Computed values

Crystal & Case & Functional & Remark & Result \\
\hline
Si(100)-(2×1):H with one H per dimer atom & reaction PH2(tBu) → PH2* + tBu* (opening one of the surface's Si-Si bonds; PH2(tBu) = (tert-butyl)phosphine), 1.18 nm² cell & HSE06-D3(BJ)//r2SCAN+rVV10 & not checked against measurements & reaction energy from the separated reactants to the adsorbed products, with the surface annealed -0.38 eV \\
B2* dissociation into 2 B* on the Si-terminated (112) surface of tetragonal MoSi$_2$ & - & optB88-vdW//rev-vdW-DF2 & not checked against measurements; the surface itself rearranges; an adsorbed atom has sunk below the surface & reaction energy E$_{rxn}$, non-interacting separate adsorbates -0.11 eV \\
TiHBr$_3$_ads → TiBr$_3$_ads + H_ads on aluminum-terminated Al$_3$Ti(110) & - & RPBE//rev-vdW-DF2 & this method puts whole depositions too far uphill; the program warned about an electronic state & reaction energy E$_{rxn}$, non-interacting separate adsorbates 0.35 eV \\
amorphous Si$_3$N$_4$ with 4.3×10¹⁴ cm⁻² NH$_2$ and 4.3×10¹⁴ cm⁻² NH & reaction PH2(tBu) → C4H10P* + H* (by P-H scission, with the H going to the surface's N, opening one of the surface's Si-N bonds; PH2(tBu) = (tert-butyl)phosphine), 1.16 nm² cell & r2SCAN+rVV10 & not checked against measurements; its edge-sharing tetrahedra may be unusually reactive; one patch of a glass that a learned potential made; the slab has a lower form & adsorbed-product state energy with respect to the isolated reactants 0.26 eV \\
Si$_{0.5}$Ge$_{0.5}$(100)-2×1 capped with one Cl per dimer atom & etch step (*Si)2(*SiCl)GeCl + H(g) → (*Si)2GeHCl + *SiCl• (H• breaking the Ge-Si dimer bond, from the Ge side), at a site where one Ge atom starts bonded to Cl at 2.16, Si at 2.40, Si at 2.41, Si at 2.46 Å, 1.22 nm² cell & rev-vdW-DF2//r2SCAN+rVV10 & not checked against measurements; one random arrangement of the alloy & ΔE (separated reactants → product, best site) -1.23 eV \\
a-HfO$_2$ with an OH site density of 6.7 sites/nm² & reaction [C4H4N]* + Hf(NMe2)4 → NMe2* + [C4H4N]Hf(NMe2)3 (Hf(NMe2)4 = tetrakis(dimethylamido)hafnium) at a full inhibitor layer of pyrrole (bound by pyrrole + OH* → C4H4N* + H2O; 3.3 per nm²), less one molecule per cell,, 1.19 nm² cell & r2SCAN+rVV10 & not checked against measurements; one patch of a glass that a learned potential made & adsorbed-product state energy with respect to the isolated reactants -0.74 eV; E(separated products) − E(separated reactants) -0.02 eV \\
WCl$_3$* dissociation to WCl$_2$* + Cl* at the (110) surface of tungsten & - & rev-vdW-DF2 & this method puts whole depositions too far uphill & reaction energy E$_{rxn}$, non-interacting separate adsorbates -0.89 eV \\
hydroxylated m-ZrO$_2$($\bar{1}$11) with 4.5 bridging OH/nm² & reaction O-H* + MoO2Cl2 → O-MoO2Cl* + HCl at a full inhibitor layer of (dimethylamino)trimethylsilane (bound by SiMe3(NMe2) + H* → SiC3H9* + C2H7N; 3.0 per nm²), 1.33 nm² cell & r2SCAN+rVV10 & not checked against measurements & E(separated products) − E(separated reactants) 0.33 eV \\
surface decomposition of CC(O)CC(CF$_3$)O* to CC(O)CC(CF$_2$)O* + F* on the Al termination of θ-CuAl$_2$(001) & - & RPBE//rev-vdW-DF2 & not checked against measurements; the surface itself rearranges & reaction energy E$_{rxn}$, non-interacting separate adsorbates -1.12 eV \\
bond scission in MoO(NH$_2$)(OH)* to give MoO(NH$_2$)* and OH* on a β-Mo$_2$N(001) slab terminated by Mo and N atoms & - & optB88-vdW//rev-vdW-DF2 & this method puts whole depositions too far uphill & reaction energy E$_{rxn}$, non-interacting separate adsorbates 0.05 eV \\
CH$_2$NH* dissociation to CHNH* + H* at the (111) surface of nickel & - & rev-vdW-DF2 & not checked against measurements & reaction energy E$_{rxn}$, non-interacting separate adsorbates -0.39 eV \\
the reaction SiH2CH3* → SiHCH3* + H* on Si-terminated TiSi(210) (axes b < c < a) & - & r2SCAN+rVV10//rev-vdW-DF2 & not checked against measurements & reaction energy E$_{rxn}$, non-interacting separate adsorbates 0.16 eV \\
the reaction CH3CH(CH2)CH3* → CH3C(CH2)CH3* + H* on Al-terminated γ-TiAl(110) & - & optB88-vdW//rev-vdW-DF2 & not checked against measurements & reaction energy E$_{rxn}$, non-interacting separate adsorbates -0.12 eV \\
reaction SiH* → H* + Si* on Si-terminated ZrSi2(021) (axes c < a < b) & - & RPBE//rev-vdW-DF2 & not checked against measurements & reaction energy E$_{rxn}$, non-interacting separate adsorbates -0.18 eV \\
the reaction SiH3Cl* → SiH3* + Cl* on Si-terminated Mo5Si3(110) & - & optB88-vdW//rev-vdW-DF2 & not checked against measurements & reaction energy E$_{rxn}$, non-interacting separate adsorbates -0.94 eV \\
CHCHCHCCH_ads → CHCCHCHC_ads + H_ads on silicon-terminated NbSi$_2$(10$\bar{1}$2) & - & r2SCAN+rVV10//rev-vdW-DF2 & not checked against measurements & reaction energy E$_{rxn}$, non-interacting separate adsorbates -0.04 eV \\
bare TiN(100) slab & reaction BuCN → C5H8N* + H* (by C-H scission, on the surface's metal atoms; BuCN = pentanenitrile), 1.16 nm² cell & r2SCAN+rVV10 & not checked against measurements & adsorbed-product state energy with respect to the isolated reactants -1.05 eV \\
a-Al$_2$O$_3$ with an OH site density of 7.2 sites/nm² & reaction O-H* + SiH3Me → O-SiH2Me* + H2 (SiH3Me = methylsilane), 1.11 nm² cell & r2SCAN+rVV10 & not checked against measurements; one patch of a glass that a learned potential made; the slab has a lower form & reaction energy from the separated reactants to the separated products, with the surface annealed -0.80 eV \\
dissociation of adsorbed SiClI$_2$ into adsorbed SiI$_2$ and Cl on the Ni/Si-terminated NiSi(111) surface & - & r2SCAN+rVV10//rev-vdW-DF2 & not checked against measurements; the surface itself rearranges; a bond is so stretched that an adsorbate may be little more than its pieces & reaction energy E$_{rxn}$, non-interacting separate adsorbates -1.01 eV \\
non-crystalline LaAlO$_3$ & reaction La-O + HF → La-F + H-O of one molecule with one La-O bond, at one 2.53 Å bond picked for a low transition state, with the attacked La bonded to 6 O, and the leaving O to 1 Al and 3 La at angles of 96°, 98° and 174° to the bond & rev-vdW-DF2 on r2SCAN+rVV10 geometries & the same calculation in r2SCAN+rVV10 missed its lab check on reaction energies; a learned potential made the glass; other bonds change too; the search is unsure in glasses with a metal; the molecule falls apart with no barrier; the attacked bond doesn't fully break & ΔE$_r$ with respect to the isolated gas molecule and the empty glass host (exothermic if < 0) -1.80 eV \\
the reaction Rh(cyclo[C(CH2)CHCHCHCH])* → Rh* + cyclo[C(CH2)CHCHCHCH]* on Rh(111) & - & optB88-vdW//rev-vdW-DF2 & this method puts whole depositions too far uphill & reaction energy E$_{rxn}$, non-interacting separate adsorbates -0.03 eV \\
native cobalt oxide, modelled as wurtzite CoO(0001) with 5.7 bridging OH/nm² & reaction C6H6N* + H* → aniline at a full inhibitor layer of aniline (bound by aniline + OH* → C6H6N* + H2O; 3.6 per nm²), 1.40 nm² cell & HSE06-D3(BJ)//r2SCAN+rVV10 & r2SCAN+rVV10 missed its lab check on layers' densities and losses; other bonds change too & ΔE$_r$ (gaseous product desorbed) 2.31 eV; by-product desorption energy 1.57 eV \\
a-SiO$_2$ with an OH site density of 4.1 sites/nm² & reaction O-H* + HfCp(NMe2)3 → O-Hf(C5H5)(NMe2)2* + HNMe2 (HfCp(NMe2)3 = (cyclopentadienyl)tris(dimethylamido)hafnium) at a full inhibitor layer of butyl(dimethylamino)dimethylsilane (bound by SiMe2(nBu)(NMe2) + H* → SiC6H15* + C2H7N; 2.1 per nm²), 1.45 nm² cell & ωB97M-V//r2SCAN+rVV10 & not checked against measurements; a spectator ligand has slipped on or left its metal; one patch of a glass that a learned potential made; the slab has a lower form & adsorbed-product state energy with respect to the isolated reactants -0.37 eV \\
reaction CoCp2* → Co(cyclo[CCHCHCHCH])(Cp)* + H* on Co(0001) & - & rev-vdW-DF2 & this method puts whole depositions too far uphill & reaction energy E$_{rxn}$, non-interacting separate adsorbates -1.62 eV \\
CHCO* fragmentation step giving CH* + CO* on an Mo(321) slab & - & r2SCAN+rVV10//rev-vdW-DF2 & not checked against measurements & reaction energy E$_{rxn}$, non-interacting separate adsorbates -0.03 eV \\
the reaction Ta(CH3)Br4* + H* → TaBr4* + CH4* on Al-terminated Al3Ta(110) & - & optB88-vdW//rev-vdW-DF2 & this method puts whole depositions too far uphill & reaction energy E$_{rxn}$, non-interacting separate adsorbates -1.43 eV \\
the reaction RuCl2(CO)2* → RuCl2(CO)* + CO* on Ru(0001) & - & rev-vdW-DF2 & this method puts whole depositions too far uphill & reaction energy E$_{rxn}$, non-interacting separate adsorbates 0.32 eV \\
CH$_3$OH_ads → CH$_3$O_ads + H_ads on silicon-terminated Mo$_3$Si(110) & - & r2SCAN+rVV10//rev-vdW-DF2 & not checked against measurements & reaction energy E$_{rxn}$, non-interacting separate adsorbates -0.29 eV \\
the reaction TiF4* + SiH3* → TiF3* + SiH3F* on Si-terminated C49-TiSi2(021) (axes a < c < b) & - & optB88-vdW//rev-vdW-DF2 & this method puts whole depositions too far uphill; the surface itself rearranges & reaction energy E$_{rxn}$, non-interacting separate adsorbates -0.14 eV \\
clean InN (10$\bar{1}$0) & reaction Be (adatom) + In (top layer) → Be (top layer) + In (adatom) (an adatom's exchange into the top layer), 1.61 nm² cell & HSE06-D3(BJ)//r2SCAN+rVV10 & not checked against measurements; a carrier lies partly on the slab's underside; its electronic state is in doubt & Δ$_r$E -1.70 eV \\
the reaction SiCl* + H* → HCl* + Si* on Ir(111) & - & RPBE//rev-vdW-DF2 & not checked against measurements & reaction energy E$_{rxn}$, non-interacting separate adsorbates 1.90 eV \\
reaction Al(iPr-amd)I* → Al(iPr-amd)* + I* on Al/Co-terminated CoAl(110) & iPr-amd: N,N'-diisopropylacetamidinate & optB88-vdW//rev-vdW-DF2 & this method puts whole depositions too far uphill; a bond is so stretched that an adsorbate may be little more than its pieces & reaction energy E$_{rxn}$, non-interacting separate adsorbates 0.00 eV \\